DFT results

compound & case & functional & remark & ¹⁷O quadrupole coupling C_Q (eQV_zz/h) [MHz] \\
\hline
low-density non-crystalline InGaZnO$_{4}$ (mass density 4.75 g/cm³) & O atom (bonded to 2 In and 1 Ga; 2.88 Å from the defect) at an O vacancy (charge +2; the missing O was bonded to 1 In and 2 Ga; nearest metals Ga at 1.9 Å, Ga at 2.0 Å, In at 2.4 Å, Ga at 3.3 Å and Ga at 3.5 Å) & LAK on r²SCAN geometries & such values missed their lab check; a learned potential made the glass & 4.97 \\